## tetragonal Ni6Pd6Fe2CoMn in I4mm, #107
LDA results
magnetic moment: 1.06 μB/atom